Simulation summary

With SevenNet-0 (machine-learned potential), we obtain for the (010) ScCu3In2O6 surface (C2/m, monoclinic) (9.8 Å thick film) a surface energy of 0.73 J/m².